- RhBO₃ in R-3c, substitutional Pb impurity at the Rh site (Pb_Rh), site fraction 1/8: DFT (r2SCAN) lattice parameter a 4.707 angstrom, lattice constant c 14.78 angstrom, mean dopant-site bond length (CN = 6) 2.280 angstrom, change in average atomic volume 4.635 %
- MgCuInTe₃ in Cm, substitutional Cd impurity at the In site (Cd_In), site fraction 1/6: DFT (r2SCAN) lattice parameter a 14.86 angstrom, b 4.431 angstrom, lattice constant c 6.336 angstrom, mean dopant-site bond length (CN = 4) 2.828 angstrom, change in average atomic volume -0.032 %